We ran r2SCAN on Zn substituting for Cu in K2CuNbS4 (Fddd) (1 in 4) and found that its cell parameter a is 5.554 Å, its b is 13.25 Å, its length of lattice vector c is 23.28 Å, its mean distance between the dopant and its 4 nearest neighbours is 2.371 Å and its volumetric strain based on volume per atom is 0.905 %. When neutral Li in an interstitial position in W₃NbSe₆Te₂ (Pm, monoclinic) (24-atom supercell, elemental reference states) is calculated with rVV10 (remark: doubtful: the cells may differ in a second way, such as a distortion that only some of them made, so their differences needn't come from the stated change), the defect formation energy is -1.05 eV. When ZnAs₂F₁₂ (P1̄, triclinic) is calculated with rVV10, the cell parameter a is 4.901 Å, the b is 5.278 Å and the length of lattice vector c is 8.522 Å. When AlMnTe₄ (P2/m, monoclinic) is calculated with rev-vdW-DF2+SOC, the D(E) averaged from about 0.2 eV below to about 0.2 eV above E_F is 0.503 states/eV per atom, the largest on-site spin moment is 3.041 μB and the maximum absolute local orbital moment is 0.087 μB. When the (101) surface of Nb5Cr4Fe (P4/mmm) (9.0 Å film) is calculated with r2SCAN, the work function φ is 3.87 eV. When a two-dimensional (2D) nanosheet of As₂S₂Se (P2₁/c, monoclinic) (2 monolayers) is calculated with HSE06+D3, the calculated minimum direct band gap is 2.628 eV and the harmonic average of the effective mass of holes over crystal directions is 1.681 m_e. When a neutral Sn-on-Pt antisite in Ta6PtSn (Pm-3) (32-atom cell) is calculated with vdW-DF-cx, the D(E) averaged from about 0.4 eV below to about 0.4 eV above E_F is 1.023 states/eV per atom. When ZrPtGa2 (Pnma) is calculated with PBEsol, the incompressibility is 149 GPa. When N substituting for C in HfZrC (P3m1) (1 in 9) is calculated with LDA, the D(E) averaged from about 0.4 eV below to about 0.4 eV above E_F is 0.813 states/eV per atom. We ran SG4 on Sc₄TeSe₃Cl₄ (Fmm2, orthorhombic) (remark: doubtful: it includes the strain energy of another functional's geometry) and found that its E_f is -1.77 eV per atom. When a (112̄0)-oriented surface of Al₃Pd₄Ti (R3̄m, rhombohedral) (slab thickness = 8.7 Å) is calculated with HSE06, the work function φ is 4.60 eV. We ran PBEsol on NiSe₂V₂O₁₀ (P1̄, triclinic) and found that its calculated largest spacing between adjacent energy levels near the Fermi level is 0.681 eV and its calculated energy gap between occupied and unoccupied states is 0.681 eV. We ran HSE06 on an In-for-Zn substitution (site 2 of 3) in SnZn₅Y₆ (C2/m, monoclinic) (site fraction 1/10) and found that its D(E) averaged from about 0.4 eV below to about 0.4 eV above E_F is 0.535 states/eV per atom. When GaZr₂S₄ (P2/m, monoclinic) is calculated with MS1, the D(E) averaged from about 0.4 eV below to about 0.4 eV above E_F is 0.309 states/eV per atom. We ran r2SCAN on AlCoRuHf (F4̄3m, cubic) and found that its cell parameter a is 6.113 Å. We ran WC on MgLaNi2As2 (P-3m1) and found that its D(E) averaged from about 0.2 eV below to about 0.2 eV above E_F is 0.515 states/eV per atom.